DFT results

At the rev-vdW-DF2 on r2SCAN+rVV10 geometries level, one bromine atom on suspended defect-free monolayer 1H-WS<sub>2</sub> (remark: r2SCAN+rVV10 missed the one such barrier measured; bonds of the sheet break open; new bonds form within the sheet; the atom probably desorbs more easily than it passes; partly strain, at r2SCAN+rVV10's lattice constant) shows an energy barrier for passing through the sheet from the landing site of 9.37 eV.

At the rev-vdW-DF2 on r2SCAN+rVV10 geometries level, one F atom on free-standing graphene with a divacancy whose 4 rim atoms each carry one H (remark: r2SCAN+rVV10 missed the one such barrier measured; the highest hop lies on one face, not in the crossing; partly strain, at r2SCAN+rVV10's lattice constant) shows an energy barrier for passing through the sheet from the landing site of 1.70 eV, an energy at the permeation saddle point (free-atom limit taken as zero) of -1.09 eV, an energy relative to ½ F<sub>2</sub> at the transition state for passing through of 0.09 eV and a TS energy for passing through the layer relative to the pristine-layer adatom of 0.80 eV.

At the r2SCAN+rVV10 level, one Zr atom on free-standing monolayer 1T-PtS2 with two S vacancies, one in each face and as close as they can be (remark: not checked against measurements; may not be converged; the empty opening is metastable; a trap on the path costs more to leave; leaving the opening costs more) shows an energy barrier for passing through the monolayer from the landing site of 0.16 eV.

According to RPBE on r2SCAN+rVV10 geometries, one Fe atom on free-standing monolayer h-BN with a six-atom hole (one ring) whose 6 rim atoms each carry one H (remark: not checked against measurements; assumes that the spin changes freely) has an energy barrier for passing through the monolayer from the landing site of 0.37 eV.

At the rev-vdW-DF2 on r2SCAN+rVV10 geometries level, single Pb atom on freestanding graphene with an alternating N/O-substituted divacancy of 4 rim atoms (remark: not checked against measurements) shows an energy barrier for passing through the monolayer from the landing site of 2.58 eV.

At the RPBE on r2SCAN+rVV10 geometries level, lone lead atom on a free-standing one-layer 1T-HfS<sub>2</sub> membrane with two S vacancies, one in each face and as near each other as possible (remark: not checked against measurements; assumes that the spin changes freely) shows an energy barrier for passing through the monolayer from the landing site of 1.74 eV.

According to RPBE on r2SCAN+rVV10 geometries, one V atom on free-standing monolayer 1T-ZrS2 with two S vacancies, one in each face and as close as they can be (remark: not checked against measurements; the empty opening is metastable; assumes that the spin changes freely) has an energy barrier for passing through the monolayer from the landing site of 1.47 eV.

According to r2SCAN+rVV10, one strontium atom on an unsupported 1T-phase PtSe<sub>2</sub> monolayer with one selenium vacancy on the upper side (remark: not checked against measurements) has an activation energy for passing through the sheet from above, starting from the landing site of 2.74 eV and an energy barrier for penetration through the sheet from below, measured from the landing site of 2.16 eV.

According to rev-vdW-DF2 on r2SCAN+rVV10 geometries, one C atom on free-standing pristine monolayer 1H-WS2 (remark: r2SCAN+rVV10 missed the one such barrier measured; a trap on the path costs more to leave; the top is a crossing of two spin states, not a saddle; partly strain, at r2SCAN+rVV10's lattice constant) has an energy barrier for passing through the sheet from the landing site of 0.71 eV.

At the RPBE on r2SCAN+rVV10 geometries level, lone zirconium atom on a free-standing one-layer 1T-TiS<sub>2</sub> membrane with two S vacancies, one in each face and as near each other as possible (remark: not checked against measurements; the empty opening is metastable; a trap on the path costs more to leave) shows an energy barrier for passing through the monolayer from the landing site of 0.85 eV.

At the rev-vdW-DF2 on r2SCAN+rVV10 geometries level, one Ca atom on free-standing monolayer 1H-WSe2 with two neighbouring Se vacancies in the upper face (remark: not checked against measurements; assumes that the spin changes freely) shows an activation energy for passing through the sheet from above, starting from the landing site of 4.99 eV and an energy barrier for penetration through the sheet from below, measured from the landing site of 3.79 eV.

At the r2SCAN+rVV10 level, one H atom on free-standing monolayer h-BN with a single N vacancy (the relaxed defect's two sides differ, and one is called the upper) (remark: r2SCAN+rVV10 missed the one such barrier measured; only between two bound sites, not for getting free; leaving the opening costs more) shows a top-to-bottom penetration barrier from the landing site of 1.92 eV and a penetration barrier from the landing site, approaching from below of 1.92 eV.

According to RPBE on r2SCAN+rVV10 geometries, one cadmium atom on an unsupported 1T-phase HfS<sub>2</sub> monolayer with one sulfur vacancy on the upper side (remark: not checked against measurements) has an activation energy for passing through the sheet from above, starting from the landing site of 3.86 eV and an energy barrier for penetration through the sheet from below, measured from the landing site of 3.35 eV.

According to HSE06+rVV10 on r2SCAN+rVV10 geometries, single Li atom on suspended pristine graphene, 2% biaxial tension applied (remark: not checked against measurements) has an energy barrier for passing through the monolayer from the landing site of 6.64 eV.

According to RPBE on r2SCAN+rVV10 geometries, single Mg atom on freestanding pristine monolayer GaS (remark: not checked against measurements; the highest hop lies on one face, not in the crossing) has an energy barrier for passing through the monolayer from the landing site of 1.51 eV.